compound & space group & system & method & workfunction [eV] & experiment \\
\hline
Ti4SiN3 & P63/mmc & (10-10) surface & PBEsol & 3.34 & - \\
(311)-oriented cubic SrRh₂ surface & Fd-3m & - & r2SCAN & 3.13 & - \\
(103)-oriented ThSi2-type YSi₂ surface & - & - & r2SCAN & 4.31 & YSi2 (phase not stated): work function = 3.26 eV \\
(0001)-oriented hexagonal ZrPdPb surface & P6₃/mmc & - & r2SCAN & 3.49 & - \\
(331)-oriented cubic ThHg₂Sn surface & Fm-3m & - & r2SCAN & 3.89 & - \\
(111)-oriented orthorhombic Mn₃Fe₅ surface & Cmmm & - & r2SCAN & 4.08 & - \\
(110)-oriented cubic Fe₂TcAl surface & Fm-3m & - & r2SCAN & 4.75 & - \\
(110)-oriented tetragonal TaIr₂Zn surface & I4/mmm & - & r2SCAN & 4.24 & - \\
Fe2CoGa & F-43m & (210) surface & r2SCAN & 4.33 & - \\
(010)-oriented orthorhombic Ti₃NiO surface & Cmcm & spin-paired calculation & r2SCAN & 3.75 & - \\
(001)-oriented orthorhombic CaCo₅P₃ surface & Cmcm & - & r2SCAN & 3.09 & - \\
YFe2Ge2 & I4/mmm & (103) surface & r2SCAN & 4.03 & - \\
(102)-oriented tetragonal Hf₂Zn surface & I4/mmm & - & r2SCAN & 4.12 & - \\
TiMn2Ga5 & I4/mmm & (114) surface & r2SCAN & 4.41 & - \\
(131)-oriented orthorhombic GdGaSn₂ surface & Cmcm & - & r2SCAN & 3.83 & - \\
(111)-oriented orthorhombic Fe₂NiB surface & Pnma & - & r2SCAN & 4.15 & - \\